First-principles data

Within PBE, an isolated sheet of Zn2NBr (under an in-plane biaxial strain of -1%) is found to have an E_strain of 2.133 meV/atom and an avg. in-plane σ2D (tension > 0) of -1.254 N/m. Within MACE-MPA-0 (machine-learned potential), MnZnTi2O6 (R3) (shear strain of +0.75% between the [1-100] and [11-20] directions) is found to have an E_strain of 0.144 meV/atom and a shearing stress (τ) of 0.561 GPa. Within PBE+D3(BJ), Bi3SbS3Te3 (R3m) (+2% uniaxial strain along [1-100], other dimensions held) is found to have an E_strain of 2.709 meV/atom and a uniaxial stress (+ tensile, − compressive) of 1.489 GPa. Within PBE+D3(BJ), CdI2-type tin diselenide (-2% uniaxial deformation along [1-100]) is found to have an E_strain of 2.935 meV/atom and a uniaxial stress (+ tensile, − compressive) of -1.838 GPa. Al3NPAs (P3m1) (-1.2% uniaxial deformation along [0001]) was studied in LDA, where its E_strain equals 1.551 meV/atom and its uniaxial stress (+ tensile, − compressive) equals -2.378 GPa. Within SCAN, cubic Rb3Bi (Fm-3m) (-0.75% uniaxial strain along [111]) is found to have an E_strain of 0.223 meV/atom and a uniaxial stress (+ tensile, − compressive) of -0.200 GPa. Within MACE-MPA-0 (machine-learned potential), Ta3Nb4N7 (I4/mmm) (-1% biaxial strain in the (001) plane) is found to have an E_strain of 3.254 meV/atom and an average of the two in-plane principal stresses (tension taken as positive) of -4.846 GPa. cuprite (cuprous oxide) (+1.5% uniaxial deformation along [001]) was studied in PBE+D3(BJ), where its E_strain equals 0.172 meV/atom and its uniaxial stress (+ tensile, − compressive) equals 0.314 GPa.